Computed values

LAK with a full core hole on r²SCAN geometries predicts that an O atom (of a hydroxyl; neighbours Zn at 2.00 Å (which has 4 O), In at 2.17 Å (5 O); H at 0.970 Å; 0.97 Å from the defect) at interstitial H (charge +1; as a hydroxyl; nearest metals Zn at 2.4 Å, Ga at 2.5 Å, In at 2.8 Å, In at 2.9 Å and Zn at 2.9 Å) in amorphous InGaZnO$_{4}$ (a-InGaZnO$_{4}$) (remark: such values missed their lab check; a learned potential made the glass; includes a lasting rearrangement of the glass) has an O K-edge onset energy relative to that of the same atom in the defect-free cell of 1.27 eV and an O K-edge XANES centroid shift (same atom, with defect minus without) of 0.47 eV.